{"formula": "amorphous In-Ga-O with In:Ga = 2:1", "case": "O atom (bonded to 2 In and 1 Ga; 3.37 Å from the defect) at an O vacancy holding two H (charge 0; as two H on metals; the missing O was bonded to 2 In and 2 Ga; nearest metals Ga at 2.0 Å, Ga at 2.0 Å, In at 2.6 Å, In at 2.6 Å and Ga at 3.5 Å)", "xc": "LAK on r2SCAN geometries", "remark": "such values missed their lab check; a learned potential made the glass", "quadrupole coupling C_Q of ¹⁷O [MHz]": 4.53}